{"compound": "surface site with coordination number 5 on α-AlF₃(011̄2)", "system": "reaction AlH2* + F* + SiH4(g) → AlH3* + SiH3F(g) at a top Al atom (originally bonded to 5 F), in-plane supercell area: 1.92 nm2", "method": "HSE06-D3(BJ)//r²SCAN+rVV10", "remark": "not checked against measurements", "reaction energy of the ligand's uptake [eV]": 1.10}
{"compound": "MnCl2(10-14)", "system": "reaction Mn(py)* + pyridine(g) → Mn(py)2* (py = pyridine) at a top Mn atom (originally bonded to 5 Cl), 1.58 nm² cell", "method": "ωB97M-V//r²SCAN+rVV10", "remark": "not checked against measurements; a state may be metastable", "reaction energy of the ligand's uptake [eV]": -0.51}
{"compound": "NiCl₂ (101̄4)", "system": "reaction Ni* + Cl* + HBr(g) → NiBr* + HCl(g) at a top Ni atom (originally bonded to 5 Cl), in-plane supercell area: 1.44 nm2", "method": "RPBE//r²SCAN+rVV10", "remark": "not checked against measurements", "reaction energy of the ligand's uptake [eV]": -0.09}
{"compound": "fluorinated bixbyite In2O3(111), with 3.4 F per nm²", "system": "reaction In* + F* + Zn(C2H5)2(g) → In(C2H5)* + ZnF(C2H5)(g) at a top In atom (originally bonded to 3 O and 3 F), 1.78 nm² cell", "method": "HSE06-D3(BJ)//r²SCAN+rVV10", "remark": "not checked against measurements; a state may be metastable", "reaction energy of the ligand's uptake [eV]": 0.63}
{"compound": "LaF₃ (0001)", "system": "reaction LaCl2* + F* + SiCl4(g) → LaCl3* + SiFCl3(g) at a top La atom (originally bonded to 9 F), in-plane supercell area: 1.33 nm2", "method": "rev-vdW-DF2//r²SCAN+rVV10", "remark": "not checked against measurements", "reaction energy of the ligand's uptake [eV]": -0.55}
{"compound": "SnF₄ (001)", "system": "reaction Sn(CH3)2* + F* + CH4(g) → Sn(CH3)3* + HF(g) at a top Sn atom (originally bonded to 6 F), in-plane supercell area: 1.65 nm2", "method": "ωB97M-V//r²SCAN+rVV10", "remark": "not checked against measurements; a state may be metastable", "reaction energy of the ligand's uptake [eV]": 1.71}
{"compound": "YF₃ (010)", "system": "reaction Y* + F* + Al(CH3)3(g) → Y(CH3)* + AlF(CH3)2(g) at a top Y atom (originally bonded to 8 F), in-plane supercell area: 1.66 nm2", "method": "HSE06-D3(BJ)//r²SCAN+rVV10", "remark": "not checked against measurements", "reaction energy of the ligand's uptake [eV]": 0.77}
{"compound": "bare amorphous HfO₂ surface", "system": "reaction Hf(HCOO)* + HCOOH(g) → Hf(HCOO)2* + H* (on O) at a top Hf atom (originally bonded to 5 O), in-plane supercell area: 1.19 nm2", "method": "HSE06-D3(BJ)//r²SCAN+rVV10", "remark": "not checked against measurements; a state may be metastable; one patch of a glass that a learned potential made", "reaction energy of the ligand's uptake [eV]": -1.77}
{"compound": "bare wurtzite ZnO(10-10)", "system": "reaction ZnCl2* + THF(g) → ZnCl2(THF)* at a top Zn atom (originally bonded to 3 O), 1.34 nm² cell", "method": "ωB97M-V//r²SCAN+rVV10", "remark": "not checked against measurements; a state may be metastable", "reaction energy of the ligand's uptake [eV]": -1.02}
{"compound": "α-cristobalite SiO₂(101), θ(F) = 4.9 nm⁻²", "system": "reaction Si* + F* + HCl(g) → SiCl* + HF(g) at a top Si atom (originally bonded to 3 O and 1 F), in-plane supercell area: 1.63 nm2", "method": "RPBE//r²SCAN+rVV10", "remark": "not checked against measurements", "reaction energy of the ligand's uptake [eV]": 0.52}
{"compound": "β-ZrF4(100)", "system": "reaction Zr(NH3)* + NH3(g) → Zr(NH3)2* at a top Zr atom (originally bonded to 6 F), 1.54 nm² cell", "method": "ωB97M-V//r²SCAN+rVV10", "remark": "not checked against measurements", "reaction energy of the ligand's uptake [eV]": -1.13}
{"compound": "fluorinated β-Ga₂O₃ (010) surface with an F coverage of 11.6 nm⁻²", "system": "reaction Ga* + F* + Zn(C2H5)2(g) → Ga(C2H5)* + ZnF(C2H5)(g) at a top Ga atom (originally bonded to 3 F and 2 O), in-plane supercell area: 1.37 nm2", "method": "rev-vdW-DF2//r²SCAN+rVV10", "remark": "not checked against measurements; the surface is metastable, as it has a lower form", "reaction energy of the ligand's uptake [eV]": -0.53}
{"compound": "bare MgO(100)", "system": "reaction MgCl2(PMe3)* + PMe3(g) → MgCl2(PMe3)2* at a top Mg atom (originally bonded to 5 O), 1.41 nm² cell", "method": "HSE06-D3(BJ)//r²SCAN+rVV10", "remark": "not checked against measurements; a state may be metastable", "reaction energy of the ligand's uptake [eV]": -0.67}
{"compound": "bare r-TiO₂(110) (r = rutile)", "system": "reaction Ti(hfac)* + Hhfac(g) → Ti(hfac)2* + H* (on O) at a top Ti atom (originally bonded to 5 O), in-plane supercell area: 1.15 nm2", "method": "RPBE//r²SCAN+rVV10", "remark": "not checked against measurements; a state may be metastable; sensitive to the slab's thickness", "reaction energy of the ligand's uptake [eV]": 1.12}
{"compound": "bare amorphous Al₂O₃ surface", "system": "reaction AlCl3(CO)* + CO(g) → AlCl3(CO)2* at a top Al atom (originally bonded to 3 O), in-plane supercell area: 1.11 nm2", "method": "r²SCAN+rVV10", "remark": "not checked against measurements; a state may be metastable; one patch of a glass that a learned potential made", "reaction energy of the ligand's uptake [eV]": -0.09}
{"compound": "Rh(111) with an adatom", "system": "reaction RhCl2* + CO(g) → RhCl2(CO)* at the added Rh atom (originally bonded to 3 Rh), 1.55 nm² cell", "method": "r²SCAN+rVV10", "remark": "not checked against measurements; a state may be metastable; its electronic state is in doubt; r2SCAN+rVV10's magnetism here may be an artefact", "reaction energy of the ligand's uptake [eV]": -2.03}
{"compound": "MgCl₂ (101̄4)", "system": "reaction Mg* + THF(g) → Mg(THF)* at a top Mg atom (originally bonded to 5 Cl), in-plane supercell area: 1.56 nm2", "method": "RPBE//r²SCAN+rVV10", "remark": "not checked against measurements", "reaction energy of the ligand's uptake [eV]": -0.48}
{"compound": "LaCl₃ (101̄0)", "system": "reaction La* + Cl* + CH4(g) → La(CH3)* + HCl(g) at a top La atom (originally bonded to 8 Cl), in-plane supercell area: 1.96 nm2", "method": "r²SCAN+rVV10", "remark": "not checked against measurements", "reaction energy of the ligand's uptake [eV]": 2.96}
{"compound": "β-phase ZrF₄(1̄11)", "system": "reaction Zr(HCOO)* + F* + HCOOH(g) → Zr(HCOO)2* + HF(g) at a top Zr atom (originally bonded to 6 F), in-plane supercell area: 1.80 nm2", "method": "ωB97M-V//r²SCAN+rVV10", "remark": "not checked against measurements", "reaction energy of the ligand's uptake [eV]": 0.00}
{"compound": "bare r-SnO₂(110) (r = rutile)", "system": "reaction Sn(CH3COO)3* + CH3COOH(g) → Sn(CH3COO)4* + H* (on O) at a top Sn atom (originally bonded to 5 O), in-plane supercell area: 1.29 nm2", "method": "rev-vdW-DF2//r²SCAN+rVV10", "remark": "not checked against measurements; a state may be metastable; crowded by its periodic images; sensitive to the slab's thickness", "reaction energy of the ligand's uptake [eV]": -0.27}
{"compound": "MgF₂ (110)", "system": "reaction Mg* + F* + Al(CH3)3(g) → Mg(CH3)* + AlF(CH3)2(g) at a top Mg atom (originally bonded to 5 F), in-plane supercell area: 1.58 nm2", "method": "rev-vdW-DF2//r²SCAN+rVV10", "remark": "not checked against measurements; a state may be metastable", "reaction energy of the ligand's uptake [eV]": 1.37}
{"compound": "fluorinated (1̄11) surface of monoclinic ZrO₂ with 18.0 F atoms per nm²", "system": "reaction Zr* + PMe3(g) → Zr(PMe3)* at a top Zr atom (originally bonded to already come out onto the surface, 6.4 Å from its site, and has 6 F), rebuilt surface, 1.33 nm² simulation cell", "method": "RPBE//r²SCAN+rVV10", "remark": "not checked against measurements; a state may be metastable; the surface has many rebuilt forms, and lower ones may exist; the surface is metastable, as it has a lower form", "reaction energy of the ligand's uptake [eV]": 0.33}
{"compound": "ZnF₂ (110)", "system": "reaction Zn* + F* + SiBr4(g) → ZnBr* + SiFBr3(g) at a top Zn atom (originally bonded to 5 F), in-plane supercell area: 1.65 nm2", "method": "RPBE//r²SCAN+rVV10", "remark": "not checked against measurements", "reaction energy of the ligand's uptake [eV]": -0.66}
{"compound": "NiF2(110)", "system": "reaction Ni* + F* + Hhfac(g) → Ni(hfac)* + HF(g) at a top Ni atom (originally bonded to 5 F), 1.20 nm² cell", "method": "r²SCAN+rVV10", "remark": "not checked against measurements", "reaction energy of the ligand's uptake [eV]": -1.00}
{"compound": "Co(0001) (one adatom)", "system": "reaction Co(tfac)* + Htfac(g) → Co(tfac)2* + 0.5 H2(g) (tfac = trifluoroacetylacetonate) at the added Co atom (originally bonded to 3 Co), in-plane supercell area: 1.31 nm2", "method": "r²SCAN+rVV10", "remark": "not checked against measurements; crowded by its periodic images", "reaction energy of the ligand's uptake [eV]": -2.42}
{"compound": "InF₃ (011̄2)", "system": "reaction InCl2* + F* + SiCl4(g) → InCl3* + SiFCl3(g) at a top In atom (originally bonded to 6 F), in-plane supercell area: 1.17 nm2", "method": "ωB97M-V//r²SCAN+rVV10", "remark": "not checked against measurements; a state may be metastable", "reaction energy of the ligand's uptake [eV]": -0.48}
{"compound": "CoCl₂ (101̄4)", "system": "reaction Co* + PEt3(g) → Co(PEt3)* at a top Co atom (originally bonded to 5 Cl), in-plane supercell area: 1.49 nm2", "method": "RPBE//r²SCAN+rVV10", "remark": "not checked against measurements; another spin state is close in energy", "reaction energy of the ligand's uptake [eV]": -0.48}
{"compound": "Cu(111) (one adatom)", "system": "reaction Cu* + H(Me2amd)(g) → Cu(Me2amd)* + 0.5 H2(g) (Me2amd = N,N'-dimethylacetamidinate) at the added Cu atom (originally bonded to 3 Cu), in-plane supercell area: 1.37 nm2", "method": "RPBE//r²SCAN+rVV10", "remark": "not checked against measurements", "reaction energy of the ligand's uptake [eV]": 0.51}
{"compound": "pristine CoO(100) surface", "system": "reaction Co* + Hacac(g) → Co(acac)* + H* (on O) at a top Co atom (originally bonded to 5 O), in-plane supercell area: 1.42 nm2", "method": "HSE06-D3(BJ)//r²SCAN+rVV10", "remark": "not checked against measurements", "reaction energy of the ligand's uptake [eV]": -1.39}
{"compound": "GaF₃(011̄2), fivefold site", "system": "reaction GaCl* + F* + SiCl4(g) → GaCl2* + SiFCl3(g) at a top Ga atom (originally bonded to 5 F), in-plane supercell area: 2.01 nm2", "method": "r²SCAN+rVV10", "remark": "not checked against measurements; a state may be metastable", "reaction energy of the ligand's uptake [eV]": -0.30}
{"compound": "glassy HfF₄", "system": "reaction Hf* + F* + SiH4(g) → HfH* + SiH3F(g) at a top Hf atom (originally bonded to 6 F), in-plane supercell area: 1.39 nm2", "method": "RPBE//r²SCAN+rVV10", "remark": "not checked against measurements; one site of one small amorphous model", "reaction energy of the ligand's uptake [eV]": 1.16}
{"compound": "amorphous AlOF", "system": "reaction Al* + F* + Hacac(g) → Al(acac)* + HF(g) at a top Al atom (originally bonded to 4 F and 2 O), in a rebuilt form of the surface, 1.39 nm² cell", "method": "RPBE//r²SCAN+rVV10", "remark": "not checked against measurements; one site of one small amorphous model", "reaction energy of the ligand's uptake [eV]": -0.04}